formula & symmetry & case & method & energy difference ΔE with respect to the unstrained lattice [meV per atom] & τ [GPa] \\
\hline
rhombohedral Ca$_2$RhPt$_3$ & No. 166 & +2.25% shear, axes [1-100] and [0001] & PET-OMat-S (machine-learned potential) & 1.614 & 1.242 \\